[mTASK] scandium tantalate (ScTaO4) in Pmn21, orthorhombic, (100) surface, 7.8 Å slab: E_vac − E_CBM = 1.49 eV